Relaxed structures from a DFT study of these cases:
- a Ge dangling bond (backed by three O) with As in place of the Ge near the interface of GeO2 on Ge(001)
- a Ge dangling bond (backed by three O) near the interface of GeO2 on Ge(001)

They can include metastable forms and reference structures, such as a clean host or a free molecule. Learned potentials proposed many of the starting structures, and made any amorphous part.

A periodic cell (AsGe123H5O63), relaxed in r2SCAN:
192
Lattice="11.3532 0 0 0 11.3532 0 0.4811 -0.3806 28.5721" pbc="T T T"
O 5.005 4.836 0.098
H 4.359 9.283 0.063
O 5.768 0.573 0.584
O 3.159 2.829 0.814
O 8.572 8.227 0.779
H 11.141 5.415 1.01
Ge 7.199 1.367 1.305
Ge 2.024 7.451 1.278
Ge 9.754 9.476 1.297
Ge 1.972 1.65 1.439
Ge 4.277 4.034 1.503
Ge 10.175 4.35 1.524
Ge 3.864 9.173 1.487
Ge 7.449 7.109 1.653
Ge 8.596 11.19 2.64
Ge 2.937 5.64 2.736
Ge 0.189 8.406 2.65
Ge 3.055 11.183 2.706
Ge 0.179 2.748 2.753
Ge 5.912 2.794 2.825
Ge 5.734 8.353 2.857
Ge 8.742 5.594 3.02
Ge 10.067 1.26 4.083
Ge 1.522 9.882 4.147
Ge 4.492 1.26 4.157
Ge 1.552 4.199 4.188
Ge 7.188 9.858 4.168
Ge 7.259 4.17 4.314
Ge 4.392 6.905 4.273
Ge 10.216 7.048 4.261
Ge 3.021 2.728 5.532
Ge 8.707 2.688 5.599
Ge 2.959 8.422 5.578
Ge 8.678 8.458 5.568
Ge 0.111 11.256 5.589
Ge 5.811 5.544 5.71
Ge 0.202 5.585 5.682
Ge 5.856 11.256 5.657
Ge 1.569 1.334 6.967
Ge 10.103 4.138 7.029
Ge 7.27 7.027 7.01
Ge 4.401 9.822 7.016
Ge 10.068 9.845 7.046
Ge 7.287 1.309 7.06
Ge 4.396 4.101 7.069
Ge 1.607 7.004 7.075
Ge 2.978 -0.091 8.396
Ge 0.182 2.734 8.441
Ge 8.669 5.581 8.411
Ge 5.841 8.419 8.442
Ge 8.679 -0.1 8.497
Ge 5.848 2.711 8.466
Ge 3.01 5.564 8.485
Ge 0.145 8.41 8.451
Ge 7.264 4.177 9.842
Ge 1.59 9.836 9.834
Ge 4.393 1.298 9.851
Ge 10.128 1.321 9.885
Ge 1.577 4.141 9.897
Ge 4.451 6.989 9.884
Ge 10.072 6.979 9.864
Ge 7.239 9.831 9.899
Ge 8.704 2.79 11.25
Ge 0.199 -0.125 11.278
Ge 5.775 -0.115 11.289
Ge 3.017 2.719 11.307
Ge 5.851 5.552 11.299
Ge 11.492 5.567 11.286
Ge 3.019 8.439 11.263
Ge 8.663 8.395 11.302
Ge 7.204 1.395 12.58
Ge 1.586 7.011 12.642
Ge 1.626 1.257 12.724
Ge 4.423 4.155 12.739
Ge 10.102 4.16 12.75
Ge 7.237 6.972 12.731
Ge 10.131 9.813 12.685
Ge 4.383 9.835 12.776
Ge 8.629 -0.033 13.893
Ge 5.852 2.725 14.149
Ge 11.568 2.683 14.09
Ge 2.964 5.604 14.087
Ge 11.584 8.39 14.133
Ge 8.68 5.604 14.168
Ge 5.784 8.368 14.154
Ge 2.991 -0.115 14.282
Ge 7.321 9.86 15.319
Ge 10.065 1.244 15.385
Ge 1.628 4.117 15.495
Ge 7.26 4.168 15.573
Ge 4.271 7.018 15.621
Ge 10.184 6.965 15.572
Ge 4.524 1.267 15.659
Ge 1.555 9.779 15.74
Ge 9.169 8.942 16.586
Ge 10.887 10.766 16.75
Ge 8.949 2.884 16.792
Ge 6.034 -0.223 16.902
Ge 3.334 3.036 16.925
Ge 11.359 5.264 16.898
Ge 5.635 5.457 16.886
O 10.104 4.094 17.331
Ge 2.957 8.401 17.288
O 4.487 4.256 17.539
H 6.919 0.624 17.814
H 0.598 5.631 18.238
O 6.384 6.442 18.17
O 8.409 8.817 18.197
O 8.471 2.157 18.343
O 10.792 0.151 18.379
O 2.513 2.464 18.389
Ge 4.715 9.721 18.39
O 2.104 7.436 18.59
O 3.965 11.08 19.248
O 10.691 7.486 19.354
O 6.741 3.902 19.56
O 5.524 8.747 19.645
Ge 6.357 7.212 19.746
Ge 9.2 8.376 19.689
O 1.106 9.741 19.708
Ge 8.25 3.023 19.836
Ge 0.971 8 19.815
Ge 11.061 10.777 19.937
Ge 2.599 2.941 20.067
O 9.63 4.016 20.206
O 3.841 4.14 20.306
O 1.111 3.738 20.473
O 7.961 7.432 20.457
O 9.708 9.823 20.547
Ge 5.503 4.403 20.716
Ge 3.977 0.223 20.91
O 5.616 6.133 20.921
O 11.452 0.708 21.014
O 2.838 1.529 21.063
O 8.045 1.911 21.167
O 5.598 0.725 21.327
Ge 10.958 3.886 21.333
O 1.28 7.574 21.481
O 3.533 10.213 21.893
Ge 6.576 1.926 22.122
O 10.916 5.422 22.118
O 5.893 3.542 22.191
O 10.678 2.744 22.62
O 5.728 8.402 22.577
Ge 11.217 1.089 22.7
Ge 0.468 6.725 22.794
Ge 4.469 9.495 23.173
O 10.047 -0.009 23.366
O 3.416 2.824 23.594
O 10.507 7.569 23.639
O 1.293 0.978 23.703
O 7.757 6.438 23.719
O 6.994 1.55 23.756
Ge 6.168 7.19 23.793
O 1.762 6.249 23.877
H 3.95 3.525 23.988
O 4.729 6.155 24
O 3.277 8.636 24.12
O 5.091 10.825 24.122
Ge 2.118 2.235 24.596
Ge 9.288 6.743 24.624
Ge 3.229 6.946 24.56
Ge 6.608 0.114 24.662
O 8.027 10.427 24.679
O 1.021 3.557 24.892
As 9.56 -0.057 25.083
O 10.066 5.249 25.109
O 6.108 8.281 25.177
O 10.434 9.828 25.528
O 2.829 1.525 26.027
Ge 11.257 4.312 25.986
O 8.788 7.635 26.063
O 6.406 0.684 26.304
O 3.106 6.724 26.293
O 1.673 10.222 26.438
Ge 7.142 8.029 26.55
O 10.401 3.004 26.791
O 0.459 7.746 26.84
Ge 11.508 9.461 26.851
Ge 2.658 0.15 27.073
O 0.867 5.126 27.213
O 6.416 6.615 27.271
Ge 1.733 6.657 27.411
O 4.191 10.74 27.448
O 6.934 9.467 27.527
O 8.122 4.346 27.643
Ge 5.93 10.931 27.559
Ge 9.358 3.214 28.198
Ge 6.956 5.41 28.43
O 10.798 9.91 28.392
O 1.785 0.636 28.508
O 8.597 1.644 28.505

A periodic cell (AsGe123H5O63), relaxed in HSE06:
192
Lattice="11.3532 0 0 0 11.3532 0 0.4811 -0.3806 28.5721" pbc="T T T"
O 5.003 4.855 0.135
H 4.332 9.308 0.078
O 5.787 0.556 0.577
O 8.575 8.24 0.812
O 3.154 2.835 0.85
H 11.152 5.425 1.026
Ge 7.193 1.359 1.32
Ge 2.018 7.447 1.29
Ge 9.756 9.483 1.319
Ge 1.969 1.655 1.457
Ge 4.272 4.04 1.522
Ge 10.179 4.36 1.535
Ge 3.854 9.177 1.508
Ge 7.449 7.115 1.659
Ge 0.185 8.405 2.664
Ge 3.045 11.186 2.727
Ge 8.593 11.193 2.66
Ge 0.173 2.751 2.764
Ge 5.904 2.788 2.834
Ge 2.931 5.644 2.751
Ge 5.73 8.354 2.866
Ge 8.737 5.597 3.029
Ge 10.064 1.263 4.095
Ge 4.484 1.26 4.171
Ge 1.545 4.201 4.198
Ge 1.513 9.881 4.159
Ge 7.181 9.859 4.18
Ge 7.254 4.168 4.318
Ge 4.386 6.909 4.282
Ge 10.211 7.049 4.271
Ge 3.015 2.73 5.539
Ge 8.703 2.691 5.604
Ge 2.954 8.425 5.585
Ge 8.672 8.459 5.575
Ge 0.103 11.257 5.598
Ge 5.806 5.544 5.714
Ge 0.196 5.586 5.689
Ge 5.85 11.257 5.667
Ge 1.563 1.336 6.971
Ge 10.097 4.14 7.034
Ge 7.265 7.027 7.012
Ge 4.395 9.823 7.021
Ge 7.283 1.312 7.064
Ge 4.39 4.103 7.073
Ge 1.602 7.007 7.079
Ge 10.06 9.847 7.052
Ge 2.972 -0.088 8.398
Ge 0.176 2.735 8.442
Ge 8.664 5.584 8.412
Ge 5.836 8.419 8.442
Ge 8.673 -0.098 8.5
Ge 5.843 2.713 8.468
Ge 3.005 5.566 8.487
Ge 11.492 8.412 8.453
Ge 7.259 4.18 9.841
Ge 1.584 9.838 9.833
Ge 4.388 1.3 9.851
Ge 10.123 1.324 9.885
Ge 1.572 4.142 9.896
Ge 4.446 6.991 9.881
Ge 10.067 6.982 9.864
Ge 7.233 9.832 9.898
Ge 8.7 2.793 11.246
Ge 0.192 -0.123 11.275
Ge 5.769 -0.115 11.286
Ge 3.011 2.721 11.305
Ge 5.844 5.554 11.295
Ge 11.487 5.569 11.282
Ge 3.016 8.441 11.257
Ge 8.658 8.398 11.301
Ge 7.2 1.396 12.571
Ge 1.584 7.013 12.633
Ge 1.621 1.257 12.718
Ge 4.418 4.157 12.734
Ge 10.098 4.162 12.744
Ge 7.23 6.975 12.724
Ge 10.126 9.816 12.684
Ge 4.377 9.836 12.771
Ge 8.624 -0.028 13.889
Ge 5.848 2.723 14.135
Ge 11.564 2.684 14.082
Ge 2.959 5.608 14.08
Ge 5.779 8.371 14.146
Ge 11.584 8.394 14.121
Ge 8.674 5.607 14.154
Ge 2.985 -0.116 14.273
Ge 7.313 9.866 15.31
Ge 10.059 1.253 15.379
Ge 1.622 4.118 15.485
Ge 10.181 6.97 15.548
Ge 4.517 1.268 15.642
Ge 7.255 4.167 15.553
Ge 4.268 7.024 15.612
Ge 1.549 9.779 15.728
Ge 9.171 8.948 16.563
Ge 10.886 10.773 16.737
Ge 8.941 2.893 16.783
Ge 6.023 -0.218 16.895
Ge 3.331 3.034 16.907
Ge 11.348 5.269 16.878
Ge 5.633 5.454 16.866
O 10.086 4.112 17.302
Ge 2.952 8.403 17.276
O 4.489 4.248 17.498
H 6.91 0.635 17.801
H 0.597 5.642 18.212
O 6.39 6.417 18.153
O 8.428 8.803 18.173
O 8.461 2.172 18.329
O 10.81 0.132 18.374
O 2.535 2.454 18.376
Ge 4.708 9.723 18.383
O 2.098 7.433 18.564
O 10.689 7.476 19.345
O 3.977 11.063 19.27
O 6.75 3.905 19.567
O 5.531 8.725 19.599
Ge 6.362 7.199 19.716
Ge 9.204 8.367 19.666
O 1.101 9.712 19.69
Ge 8.251 3.022 19.828
Ge 0.969 7.979 19.795
Ge 11.074 10.758 19.927
Ge 2.612 2.933 20.048
O 9.64 3.993 20.203
O 3.852 4.128 20.28
O 1.113 3.706 20.446
O 7.961 7.428 20.423
O 9.714 9.811 20.514
Ge 5.503 4.403 20.704
Ge 3.992 0.221 20.922
O 5.614 6.129 20.889
O 11.497 0.653 21.025
O 2.873 1.54 21.055
O 8.035 1.916 21.155
O 5.604 0.729 21.342
Ge 10.972 3.863 21.318
O 1.26 7.552 21.459
O 3.555 10.225 21.92
Ge 6.58 1.935 22.119
O 10.952 5.382 22.123
O 5.892 3.542 22.172
O 10.698 2.707 22.585
O 5.719 8.385 22.584
Ge 11.261 1.066 22.697
Ge 0.467 6.712 22.782
Ge 4.485 9.493 23.19
O 10.116 -0.033 23.388
O 3.426 2.874 23.64
O 10.495 7.531 23.623
O 1.335 1.006 23.695
O 7.746 6.421 23.713
O 6.991 1.567 23.753
Ge 6.161 7.171 23.786
O 1.767 6.272 23.863
H 3.95 3.576 24.037
O 4.719 6.151 24.005
O 3.301 8.635 24.139
O 5.134 10.809 24.129
Ge 2.128 2.258 24.615
Ge 9.275 6.722 24.613
Ge 3.227 6.947 24.564
Ge 6.63 0.134 24.664
O 8.052 10.464 24.668
O 1.006 3.55 24.919
As 9.586 -0.054 25.083
O 10.055 5.244 25.125
O 6.111 8.254 25.167
O 10.419 9.834 25.581
O 2.824 1.544 26.045
Ge 11.244 4.311 26.001
O 8.77 7.62 26.039
O 6.422 0.678 26.309
O 3.088 6.71 26.29
O 1.657 10.263 26.446
Ge 7.136 8.016 26.54
O 10.392 3.014 26.814
O 0.488 7.776 26.887
Ge 11.517 9.48 26.881
Ge 2.664 0.167 27.083
O 0.844 5.143 27.216
O 6.426 6.61 27.278
Ge 1.735 6.653 27.423
O 4.197 10.759 27.439
O 6.911 9.455 27.502
Ge 5.934 10.928 27.555
O 8.108 4.329 27.683
Ge 9.355 3.212 28.22
Ge 6.951 5.412 28.44
O 10.825 9.913 28.428
O 1.805 0.641 28.524
O 8.615 1.646 28.552
